First-principles data

| formula | space group | case | method | remark | result |
|---|---|---|---|---|---|
| Mo(C6H6)2 adsorbed on bare RuO2(110) | - | coverage 0.85 per nm², intact | r2SCAN+rVV10 | partly dissociated, with a bond stretched by over 18%; the slab's magnetism is unchecked; the slab's magnetism is probably much exaggerated; at best metastable, as a reacted form is lower in r2SCAN+rVV10 | adsorbate spin magnetic moment from Hirshfeld partitioning (absolute value) 0.27 Bohr magnetons |
| reaction Co(tmeda)Cl2* → Co(CH3N(CH3)CH2CHN(CH3)CH3)Cl2* + H* on Si-terminated CoSi2(111) precovered with 16.1 Si per nm² | - | 1.49 nm² cell, tmeda: tetramethylethylenediamine | RPBE//rev-vdW-DF2 | only an estimate, as no saddle converged; a reactant or product has no intact minimum | transition-state energy referenced to the vapour-phase reactant 0.87 eV |
| a-Ga-Zn-O (cation ratio Ga:Zn = 5:1) | - | O atom (bonded to 3 Ga at 1.83 to 1.96 Å), non-defective cell, melt-quench realization 7 | LAK on r2SCAN geometries | such values missed their lab check; a learned potential made the glass | ¹⁷O quadrupolar coupling constant C_Q 4.90 MHz |
| layered hexagonal (held flat) ZnS with Cd on 50% of the cation sites | - | stress-free, one quasi-random Zn24Cd24S48 cell | r2SCAN+rVV10 | not checked against measurements | lattice parameter a 4.162 Å; c-axis lattice parameter 5.760 Å |
| RuTi | Pm-3m | Ca on Ru's site, rich limits set by the pure elements or spontaneous vacancies, ignoring other compounds | optB86b-vdW on r2SCAN geometries | not checked against measurements; may not be converged with the cell's size | solution energy of Ca under Ru-rich conditions, relative to bulk Ca 4.41 eV; solution energy of Ca under Ti-rich conditions, relative to bulk Ca 2.88 eV |
| interstitial O near the interface of amorphous HfO2 on amorphous InGa3Zn2O8 | - | 0.7 Å into the amorphous HfO2 from interface 1, bonded to 1 O at charge +2, bonded to 2 Hf + 2 Zn at charge -2 | HISS | one site in one model; shallow levels aren't counted; includes a wider rearrangement of the stack | q(EF = E_VBM), a-InGa3Zn2O8 2 e; defect charge state with the Fermi level at the conduction band edge of amorphous InGa3Zn2O8 -2 e |
| interfacial Co replacing Cu in the CSL-matched θ-CuAl2/TiN (001)/(001) interface with Al-terminated θ-CuAl2 | - | 1 solute per 0.72 nm², 1:4 surface unit cell match, twist angle 0°, TiN strain 0.3% and 0.3% | r²SCAN | not checked against measurements; an idealized interface, with no sites tried inside the TiN | energy to move a solute from a substitutional site in bulk CuAl2 to the CuAl2 fracture surface (negative if bound) -0.16 eV |
| wurtzite gallium(III) nitride | - | Mg(Ga)–Mn(Ga) center, charge 0, spin 3/2, about Cs symmetry, nucleus: Mn with 4 N at 1.81 to 1.94 Å, part of the defect and with the most spin | HSE06 | not checked against measurements | nuclear quadrupole coupling constant of ⁵⁵Mn 73.4 MHz; η 0.79 |
| m-hafnia | - | Ti(Hf)–H(i) center, charge 0, C1 symmetry, local vibrational mode: the 3rd highest of 3, a bend or wag of H across its bond to O | r²SCAN | may lie within the host's longitudinal optical band | fractional contribution of the defect's hydrogen atom to the kinetic energy of the mode 0.88; fraction of the mode's kinetic energy on one O atom 0.98 Å from the defect H atom 0.05 |
| Ge(111), with one H on each top Ge atom, after adsorbing 2.4 O per nm² | - | 1.25 nm² cell | rev-vdW-DF2//r2SCAN+rVV10 | r2SCAN+rVV10 missed its lab check on level shifts | surface-modification-induced change in vacuum level relative to the electrostatic potential at the slab center 0.19 eV |
| Al(C2H5)Cl2 on η2-CuAl(001) with mixed Al/Cu termination (cell axes ordered b < c < a) | - | - | detailed balance with unit sticking on r2SCAN+rVV10//rev-vdW-DF2 | the same calculation in rev-vdW-DF2 missed its lab check on binding energies | log10(kd/s⁻¹) for desorption at 200 °C -6.2; log10(kd/s⁻¹) for desorption at 300 °C -2.1; log10(kd/s⁻¹) for desorption at 400 °C 0.8 |
| a free-standing (110) film of 6 cation layers cut from rutile (P42/mnm) TiO2 | - | 2×1 cell, bare, doped with 1 La for Ti and 1 F for O per 38 Å² cell, dopants in the outermost cation layer | PBEsol on r2SCAN+rVV10 geometries | not checked against measurements | solution energy (taking up hexagonal La2O3 and HF and giving off rutile TiO2 and H2O) -0.476 eV per La; vacuum-level step change ΔΔE_vac (doped minus undoped, dopant side minus opposite side) -2.54 eV |
| pristine In0.5Ga0.5As(110) | - | surface As atom (bonded to Ga and As, and to Cl of the adsorbate; 0.1 Å above the adsorbate-free surface's top heavy atom) beside reacted ClF3 (split into Cl (on As and In), F (on Ga), F (on In) and F (on Ga and In)), surface coverage 0.69 nm⁻² | r2SCAN ΔSCF on r2SCAN+rVV10 geometries | its lab check passed, but had no case like this; the alloy is an ordered stand-in; other products may be lower | As 3d5/2 CLS in the initial-state approximation, relative to the substrate peak 1.24 eV |
| rutile stannic oxide | - | N(O)–N(O) center, charge -1, spin 1/2, about Cs symmetry, nucleus: O with 3 Sn at 2.06 to 2.07 Å, 2.95 Å from the atom with the most spin, mean of 2 alike | PBEsol on HSE06 geometries | - | ¹⁷O isotropic hyperfine coupling constant -1.21 MHz; anisotropic ¹⁷O hyperfine coupling constant b (A∥ = a + 2b) -2.70 MHz; ¹⁷O quadrupole coupling constant 6.37 MHz; ∫(ρ↑ − ρ↓) dV over the atom's Voronoi cell 0.015 electrons |
| Al7BN8 | Cm, #8 | point defect Bi(B), chemically ordered alloy | HSE06 | - | photoluminescence linewidth at room temperature for recombination of a conduction-band electron with the defect in charge state +1 0.60 eV |
| Mn adatom on free-standing monolayer 2H-MoS2 | - | - | r2SCAN+rVV10 | - | lowest-energy charge state for a mid-gap Fermi level 1 e |
| gaseous CoF(iPr-amd) | - | name: (N,N'-diisopropylacetamidinato)fluorocobalt | binary-encounter-Bethe (BEB) theory on Hartree-Fock orbitals with an ωB97M-V threshold | not checked against measurements; its ionization threshold is unsure | total ionisation cross section σ_ion for 50 eV electrons 23.7 Å²; total ionisation cross section σ_ion for 70 eV electrons 26.1 Å²; total ionisation cross section σ_ion for 100 eV electrons 26.3 Å²; total ionisation cross section σ_ion for 200 eV electrons 22.0 Å²; total ionisation cross section σ_ion for 500 eV electrons 13.5 Å²; total ionisation cross section σ_ion for 1000 eV electrons 8.38 Å² |
| a-InGaZnO4 (low density, 5.24 g/cc) | - | O atom (neighbours Ga at 1.81 Å (which has 4 O), Zn at 1.90 Å (4 O), Zn at 1.95 Å (4 O)), defect-free quenched configuration #6, spectral broadening 1 eV, measured ZnO peak used as the energy calibration standard | r2SCAN with a full core hole | not checked against measurements; a learned potential made the glass | cross section at the 1st of 3 maxima in the O K-edge NEXAFS spectrum 1.08 Mb; cross section at the 2nd of 3 maxima in the O K-edge NEXAFS 0.59 Mb; O K-edge XANES peak cross-section (peak 3 of 3) 0.54 Mb |
| MoI4* on Si-terminated tetragonal MoSi2(112) with H* preadsorbed at 7.3 nm⁻² | - | surface cell area 1.24 nm² | optB88-vdW//rev-vdW-DF2 | the same calculation in rev-vdW-DF2 missed its lab check on clean surfaces; the surface itself rearranges; the layer rearranges into a higher form than its reference, and a lower one may exist; it may split as it lands | adsorption energy E_ads (negative = bound) -1.96 eV |
| bare Cu(111) | - | band of the skeletal bend at N bonded to two C and two Cu (mixed with the antisymmetric Cu-N stretch of N bonded to two C and two Cu; the lower in wavenumber of 2 such; one mode per cell) at the reacting site after the step SiMe3(NMe2) → SiMe3* + NMe2*, 0.9 nm² cell | PBEsol | not checked against measurements; the product may have lower forms | out-of-plane IR intensity per cell 0.0 km/mol |
| antipolar o-Hf0.5Zr0.5O2 (100) film (Pbca, freestanding, 6 cation layers thick) | - | 1 HCl adsorbed on each side of the slab per 27 Å² cell, Hf and Zr on alternating planes, indexed to a 10.0 × 5.2 × 5.1 Å bulk cell | r2SCAN on r2SCAN+rVV10 geometries | not checked against measurements; the bare film is only metastable | integral adsorption energy per HCl, starting from the uncovered film (negative for exothermic uptake) -2.012 eV |
| a-Ga-Zn-O (cation ratio Ga:Zn = 1:2) | - | Zn atom (bonded to 4 O; 3.31 Å from the defect) at interstitial H (charge +1; as a hydroxyl; nearest metals Ga at 2.5 Å, Zn at 2.5 Å, Zn at 2.8 Å, Ga at 3.0 Å and Zn at 3.3 Å) | r²SCAN | not checked against measurements; a learned potential made the glass; includes a lasting rearrangement of the glass; without the cell's charged background, about 0.2 eV higher per unit of positive charge; with the core hole its sign may differ | initial-state Zn 1s core-level binding energy shift relative to the Zn average in the defect-free film -0.16 eV; initial-state contribution to the Zn 1s binding energy shift, referenced to the same atom with no defect present 0.14 eV |
| wurtzite zinc(II) oxide | - | F(O)–Vac(Zn) center, overall spin moment 2 μB when the defect charge is +1, 1 μB when it is 0 | DD-r2SCAN | such values missed their lab check | vertical luminescence energy for conduction-band electron capture, initial defect charge +1 1.49 eV; vertical optical transition energy for electron ionization at q = 0 3.22 eV; Eem^vert (h⁺ capture, initial q = 0) 0.13 eV; optical ionization energy (vertical) for hole detrapping from charge +1 1.86 eV |
| non-crystalline GeSe2 | - | one CO2 molecule, lowest-energy interstitial site of one cell, centre 3.15 Å from the nearest pristine host atom, shortest contact with the host C···Se 3.34 Å | rev-vdW-DF2 on r2SCAN+rVV10 geometries | not checked against measurements; a learned potential made the glass | incorporation energy relative to the isolated gas species (negative if bound) -0.33 eV |
| interstitial O near the interface of HfO2 on Ge(001) | - | 5.9 Å into the amorphous HfO2 from interface 1, the upper (001) face of Ge against HfO2, bonded to 3 Hf + 1 O at charge 0, bonded to 3 Hf at charge -2 | TASK | one site in one model; shallow levels aren't counted; includes a wider rearrangement of the stack; the defect moves or rebonds away from this site; its depth differs with its charge | Fermi-level-independent charge state within the band gap of Ge -2 e |
| α-cristobalite SiO2(101) with 2.4 OSiMe3 and 2.4 OH per nm² | - | recoil ejection of OH from the surface, one run with OH recoiling as a unit at an initial 7.402 eV along the outward normal, bound to the surface by 1 O–Si bond, its O starting 4.38 Å below the uppermost atom, 1.63 nm² supercell at 0 K | r2SCAN molecular dynamics | - | maximum atomic displacement in the slab as the OH clears the surface 0.41 Å |
| hexagonal wurtzite CdSe (P6₃mc) containing 4.9×10²⁰ Br per cm³ on Se sites, 2.78% of them | - | regular array of uncharged dopant atoms, r2SCAN+rVV10-optimized cell of the undoped host, spin-orbit effects omitted | TASK on r2SCAN geometries | the same calculation in HSE06 missed its lab check | theoretical doping-induced change in the separation of the host-like conduction and valence band edges -0.038 eV |
| H2* → 2 H* over hfac-covered Rh(211) at an hfac density of 2.2 nm⁻² | - | 1.78 nm² cell, hfac: hexafluoroacetylacetonate | harmonic transition-state theory on optB88-vdW//rev-vdW-DF2 | the same calculation in rev-vdW-DF2 missed its lab check on clean surfaces' barriers; the search may have missed a lower arrangement of the layer; any barrier to entering the layer is left out | log10 of the probability of reaction per impinging gas molecule at 300 °C, provided the layer does not block it -0.2 |
| a-In-Zn-O (cation ratio In:Zn = 5:1) | - | O atom (bonded to 3 In and 1 Zn at 2.14 to 2.25 Å), non-defective cell, melt-quench realization 6 | r2SCAN with semicore states | such values missed their lab check; a learned potential made the glass | ¹⁷O quadrupolar coupling constant C_Q 2.21 MHz |
| zirconium | P6_3/mmc, #194 | point defect Be(Zr) | PBEsol on r2SCAN geometries | not checked against measurements | heat of solution of Be from bulk beryllium 0.69 eV |
| zinc-blende GaP | F-43m | Mo on Ga's site, in its lowest form at each charge | DD-r2SCAN | not checked against measurements | isotropic elastic dipole in charge state -1 with the Fermi level at the VBM (positive for lattice expansion) 0.7 eV |
| the aqueous cleavage of the Al-O bond of Al(OH)2(H2O)-OAl(OH)2(H2O) (a cluster model of Al2O3) by oxalic acid | - | 3 further explicit waters, etchant at 1 mol/L, a path on which the metal first binds the new group | PBE0-D3(BJ)/SMD//B3LYP-D4 | this method missed its lab check; includes the metal's uptake of water; the metal may hold too few waters; forms with a further bridge, which can be much lower, were left out | Gibbs free energy of the product complex relative to the separated reactants at 25 °C -89.6 kJ mol⁻¹ |